Calculated properties

Calculations on GeSi₃C₃Sn [P3m1, #156] (+0.8% strain applied along the [112̄0] axis) with DFT-PBE yield a mean transverse strain of -0.155 %.
Calculations on ZrSeTe [P6̄m2, #187] (+2% strain applied along the [112̄0] axis) with PBE+D3(BJ) yield a mean transverse strain of -0.803 %.
Calculations on SiGe [I4̄m2, #119] (+2% strain applied along the [110] axis) with DFT-PBEsol yield a mean transverse strain of -0.524 %.
With DFT (LDA), we obtain for Ti₃Co₃GeSi₂ [P6̄, #174] (-1.2% strain applied along the [11̄00] axis) a mean transverse strain of 0.365 %.
Calculations on Cd₅SeTe₄ [I4/mmm, #139] (-1% strain applied along the [110] axis) with DFT-PBEsol yield a mean transverse strain of 0.253 %.
Calculations on Ga₄Al₂P₃Sb₃ [P4̄m2, #115] (+1.2% strain applied along the [110] axis) with DFT-PBE yield a mean transverse strain of -0.356 %.
Calculations on Ga₃NAs₂ [P3m1, #156] (+1% strain applied along the [0001] axis) with DFT-PBE yield a mean transverse strain of -0.218 %.
Calculations on HfZrN₂ [P6̄m2, #187] (-0.8% strain applied along the [11̄00] axis) with DFT-PBEsol yield a mean transverse strain of 0.173 %.
Calculations on InNbS4 [P-6m2] (+2% uniaxial strain along [11-20]) with PBE+D3(BJ) yield a mean transverse strain of -0.807 %.
Calculations on CuRu2P2I2 [F-43m] (-1% uniaxial strain along [111]) with DFT-PBE (remark: doubtful) yield a mean transverse strain of 0.294 %.
Calculations on NaAg₄Sb₂ [R3̄m, #166] (+1.5% strain applied along the [11̄00] axis) with DFT-PBEsol yield a mean transverse strain of -0.664 %.
Calculations on Mo₂SeTe₃ [P3m1, #156] (-1% strain applied along the [112̄0] axis) with PBE+D3(BJ) yield a mean transverse strain of 0.191 %.